Computed values

At the optB88-vdW+U level, Mn<sub>4</sub>SnO<sub>8</sub> (C2/m) (remark: not the ground state) shows a maximum site-projected spin moment of 3.896 Bohr magnetons.
According to HSE06, Cd<sub>8</sub>S<sub>2</sub>Se<sub>5</sub>Te (Cm) has a lattice constant a of 29.27 Å, a cell length b of 4.338 Å and a unit-cell parameter c of 7.518 Å.
At the MACE-MPA-0 (machine-learned potential) level, substitutional Au on the Pt site in a sheet of PtPdTe<sub>3</sub>S (1 in 4) (remark: doubtful: it includes the strain energy of another functional's geometry) shows a substitution energy E<sub>sub</sub> of 1.19 eV.
At the r2SCAN level, the (010) surface of CdHg4SSe4 (Imm2) (8.6 Å film) shows a surface formation energy of 0.21 J/m².